Calculated properties

## AuSbF$_2$Br$_2$ (No. 99)
revPBE+D3(BJ) results
average DOS within approximately ±0.2 eV of the Fermi level: 0.144 states/eV per atom

## Cu$_2$AgAl$_2$ (No. 166)
EAM (force field) results
shear modulus (VRH average): 30.65 GPa
VRH-averaged elastic modulus E: 84.00 GPa
C$_{11}$: 169.1 GPa
C$_{12}$: 91.52 GPa
C$_{13}$: 78.00 GPa
C$_{33}$: 145.2 GPa

## ScZnAlO$_4$ (No. 160), biaxially strained by -2.4% in the (0001) plane
PET-OMat-S (machine-learned potential) results
cell volume per atom: 11 Å³/atom

## Al$_2$B$_3$N$_4$As (No. 8)
PBEsol results
average DOS within approximately ±0.2 eV of the Fermi level: 0.080 states/eV per atom

## PZT 50/50 (No. 99), biaxially strained by -1.2% in the (001) plane
r2SCAN results
remark: doubtful
electron effective mass: 0.91 m₀

## lead zirconate (No. 38), uniaxial strain ε = +1.5% along [010]
PBE results
calculated E$_g$ (direct): 2.889 eV

## Fe$_2$Ru$_3$Ni$_3$ (No. 47), uniaxial strain ε = -2.4% along [010]
PBEsol results
magnetic moment per atom: 0.8 μB per atom

## Ga<sub>4</sub>S<sub>2</sub>SeTe, ultrathin sheet
SevenNet-l3i5 (machine-learned potential) results
remark: without LO-TO splitting
maximum zone-center phonon frequency (no LO-TO splitting): 293 cm⁻¹

## W$_4$S$_7$Se (No. 6), biaxially strained by -1.6% in the (001) plane
GFN1-xTB (tight binding) results
cell volume per atom: 17 Å³/atom

## rock-salt ytterbium monoselenide (No. 225)
PBE results
remark: doubtful; without LO-TO splitting
maximum zone-center phonon frequency (no LO-TO splitting): 126 cm⁻¹

## IrNiGe (No. 194)
SevenNet-l3i5 (machine-learned potential) results
remark: without LO-TO splitting
maximum zone-center phonon frequency (no LO-TO splitting): 285 cm⁻¹

## AgIn2 (Fm-3m)
PET-OMat-S (machine-learned potential) results
lowest Γ-point phonon frequency excluding acoustic modes (imaginary reported as negative): 99.63 cm⁻¹

## Cu$_2$CrP$_2$O$_8$ (No. 2)
PBE+U results
cell volume per atom: 12 Å³/atom

## Ag$_3$Zn (No. 221), lattice parameters set to Pt$_3$Zn values
PBE results
average DOS within approximately ±0.2 eV of the Fermi level: 0.257 states/eV per atom
average v$_F$: 12.32 10⁵ m/s

## cadmium fluoride, atomically thin sheet
PBE results
calculated E$_g$ (direct): 3.834 eV

## alpha-Zr (P63/mmc)
ADP (force field) results
lowest Γ-point phonon frequency excluding acoustic modes (imaginary reported as negative): 83.68 cm⁻¹

## Mg$_6$TeSO$_{12}$ (No. 148)
SevenNet-l3i5 (machine-learned potential) results
remark: without LO-TO splitting
maximum zone-center phonon frequency (no LO-TO splitting): 787 cm⁻¹

## Sr-122 (No. 139), lattice parameters set to CaFe$_2$As$_2$ values
PBEsol results
average DOS within approximately ±0.2 eV of the Fermi level: 0.437 states/eV per atom

## CdZn2Te3 (C2221)
PET-OMAD-S+D3(BJ) (machine-learned potential) results
lowest Γ-point phonon frequency excluding acoustic modes (imaginary reported as negative): 37.49 cm⁻¹

## ZrTi$_4$N$_5$ (No. 87)
PBEsol results
average DOS within approximately ±0.2 eV of the Fermi level: 0.429 states/eV per atom

## Li$_2$AgAl (No. 225)
PBE results
ρ$_{calc}$: 4.010 g/cc
average nearest-neighbor distance ⟨d$_{NN}$⟩: 2.715 Å
lattice parameter along the a axis: 6.269 Å
average nearest-neighbor distance at the 8-coordinate Al site: 2.715 Å

## manganese metagermanate ilmenite, under 20 GPa
LAK results
calculated E$_g$ (direct): 2.708 eV

## HfMoC$_2$ (No. 123)
revTPSS results
remark: doubtful: it includes the strain energy of another functional's geometry
heat of formation: -0.5 eV atom⁻¹

## LiAgIn$_2$Se$_4$ (No. 82)
PET-OMat-S (machine-learned potential) results
bulk modulus: 36 GPa

## Ba$_2$TiZrO$_6$ (No. 225)
MACE-MPA-0+D3(BJ) (machine-learned potential) results
cell volume per atom: 14 Å³/atom

## OsRuAs$_4$ (No. 10), uniaxial strain ε = -1.5% along [001]
GLLB-SC results
calculated energy band gap: 0.8 eV

## LuScAlN$_3$ (No. 44)
PET-OMat-S+D3(BJ) (machine-learned potential) results
heat of formation: -1.7 eV atom⁻¹

## La$_4$PdCoO$_8$ (No. 12)
r2SCAN results
average DOS within approximately ±0.4 eV of the Fermi level: 0.103 states/eV per atom
spin polarisation in the vicinity of the Fermi level: -22.79 %
largest atomic spin magnetic moment: 2.377 μB

## hexagonal close-packed magnesium
PBE results
elastic-constant Debye temperature T$_D$: 379.9 K
lab value: Debye temperature 330 K (average value)

## Ga2AlN3 (P3m1), +3% biaxial strain in the (0001) plane
MACE-MPA-0+D3(BJ) (machine-learned potential) results
cell volume per atom: 12 Å³/atom

## CdHgS2 (P-4m2), on the lattice of CdHgSe2
PBE results
remark: doubtful: the gap is so narrow that the bands may be crossed or inverted
calculated energy band gap: 0.1 eV

## PdNi$_3$Si$_4$ (No. 6), uniaxial strain ε = +2% along [001]
GFN1-xTB (tight binding) results
remark: doubtful: it relaxed to a cell whose proportions differ from the given one's by over 8%
cell volume per atom: 14 Å³/atom